First-principles data

ordered Hf0.5Ti1.5N [Imma] | DFT-r2SCAN | average distance between Hf and its 3 nearest neighbours: 2.174 Å
Ta4HfNb3C4 [P1] | DFT-PBEsol | average distance between Hf and its 3 nearest neighbours: 2.247 Å